DFT results

With r²SCAN, we obtain for Cs2BO2(OH) [Pnma] an avg. Bader charge (Cs) of 0.86 e, an avg. Bader charge (H) of 0.61 e, an avg. Bader charge (B) of 2.38 e and an avg. Bader charge (O) of -1.57 e.
With r²SCAN, we obtain for Y2CuZn3Ga4 [P-4m2] an avg. Bader charge (Y) of 1.67 e, an avg. Bader charge (Cu) of -0.44 e, an avg. Bader charge (Zn) of -0.40 e and an avg. Bader charge (Ga) of -0.43 e.